{"compound": "Cs2(OH)Cl(11-2) slab", "space_group": "P21/m", "system": "atoms: as cut", "method": "r2SCAN+rVV10", "semilocal ionisation energy [eV]": 4.76, "semilocal electron affinity [eV]": 0.07}
{"compound": "LaZnPb(10-14) slab", "space_group": "P63/mmc", "method": "r²SCAN", "work function [eV]": 3.69}